| formula | space group | case | functional | remark | result |
|---|---|---|---|---|---|
| CuCNO | P63mc | - | PBEsol | - | computed E_g^dir 1.383 eV |
| ZrNi2Cu | I-4m2 | - | PBEsol | - | V/N 13 Å3/atom |
| B3 BeTe | - | - | PET-OMat-S (machine-learned potential) | - | V/N 23 Å3/atom |
| PbB2SO2F2 | Cm | - | r²SCAN+rVV10 | doubtful | harmonic mean of the directional hole effective masses 0.906 m0 |
| MgPtIn | F-43m | - | SOGGA | - | lowest zone-centre optic mode frequency (negative when imaginary) 145.3 cm⁻¹ |
| PbTe2 | Pnnm | - | r2SCAN | - | computed band gap 0.5 eV |
| PdSnBi2 | Cmmm | on the lattice of PdSnSb2 | r²SCAN+SOC | - | average DOS within approximately ±0.2 eV of the Fermi level 0.513 states/eV per atom |
| TiCoAl | I4mm | -1% uniaxial strain along [001] | r²SCAN+rVV10 | - | average DOS within approximately ±0.2 eV of the Fermi level 0.924 states/eV per atom; mean carrier speed at the Fermi energy 2.195 10⁵ m/s; intraband plasma frequency ω_p (isotropic average) 3.374 eV; Drude plasma frequency for light polarized in the basal plane 3.276 eV; Drude plasma energy ħω_p along the c axis 3.562 eV; (ρλ)_avg over directions 12.84 10⁻¹⁶ Ω m² |